amorphous SiO2 with a surface OH density of 4.1 nm⁻², band of the C-H stretch of CH bonded to two C and Ru (5 modes per cell) at the reacting site before the step O-H* + O-Ru(C5H5)* → (O)2Ru* + CpH (earlier: RuCp2 binds at O-H and loses Cp as CpH), slab model with a cell area of 1.5 nm²
functional: r²SCAN+rVV10
remark: such values missed their lab check in r2SCAN+rVV10; one small patch, and a learned potential made the glass
intensity-weighted harmonic frequency ΣI_iω_i/ΣI_i: 3208 cm^-1
Morse-estimated fundamental ν_01: 3081 cm^-1
harmonic frequency with H replaced by D: 2377 cm^-1

hydroxylated α-Al2O3(0001) (15.3 bridging OH/nm²), band of the bend of OH bonded to two Al (the 3rd highest in wavenumber of 3 such; one mode per cell) at the reacting site before the step O-H* + HfBr4 → O-HfBr3* + HBr, slab model with a cell area of 1.4 nm²
functional: rev-vdW-DF2
remark: such values missed their lab check in r2SCAN+rVV10; less sure, as it couples to atoms that were held
harm. freq.: 747 cm^-1

hydroxyl-covered monoclinic HfO2(001) with 7.6 bridged OH groups per nm², band of the bend of OH bonded to two Hf (the highest in wavenumber of 3 such; 3 modes per cell) at the reacting site before the step O-H* + MoO2Cl2 → O-MoO2Cl* + HCl, slab model with a cell area of 1.1 nm²
functional: r²SCAN+rVV10
remark: such values missed their lab check in r2SCAN+rVV10
intensity-weighted harmonic frequency ΣI_iω_i/ΣI_i: 1104 cm^-1
harmonic frequency with H replaced by D: 800 cm^-1

α-GaN, interstitial O atom (O_i), charge -2, C3v symmetry, local vibrational mode: the 2nd highest of 3 found about its light atoms, in a phonon gap
functional: RPBE at r²SCAN's lattice
remark: its lab check passed, but had no case like this
harm. freq.: 416 cm^-1

clean Mo(110) surface, band of the antisymmetric W-F stretch of F bonded to Mo and W (2 modes per cell) at the reacting site after the step WF6 → WF5* + F*, slab model with a cell area of 1.1 nm²
functional: r²SCAN+rVV10
remark: such values missed their lab check in r2SCAN+rVV10; the product may have lower forms
intensity-weighted harmonic frequency ΣI_iω_i/ΣI_i: 508 cm^-1

amorphous InGaZnO4 with a surface OH density of 6.9 nm⁻², loss peak (mostly the O-H stretch of hydrogen-bonded OH bonded to Ga and In; the lower in wavenumber of 2 such) in the infrared difference spectrum (after less before, reacting groups only, field normal to the surface, 20 cm-1 line width) of the step O-H* + O-SiH2(NEt2)* → (O)2SiH2* + HNEt2 (earlier: SiH2(NEt2)2 binds at O-H and loses NEt2 as HNEt2), slab model with a cell area of 1.2 nm²
functional: r²SCAN+rVV10
remark: such values missed their lab check in r2SCAN+rVV10; one small patch, and a learned potential made the glass; the product may have lower forms
harm. freq.: 3249 cm^-1

HfSiO4 (space group I41/amd), substitutional Al impurity at the Si site complexed with an O vacancy defect (Al_Si–Vac_O), charge 0, Cs symmetry, local vibrational mode: the highest of 2, in a phonon gap
functional: r2SCAN
remark: its lab check passed, but had no case like this
harm. freq.: 835 cm^-1

zincblende InP (space group F-43m), native P interstitial (P_i), charge -1, C2 symmetry, local vibrational mode: the highest of 4 found about its light atoms, mainly a stretch of P-P
functional: PBEsol at r²SCAN's lattice
remark: may depend on the cell's size and k-points
harm. freq.: 453 cm^-1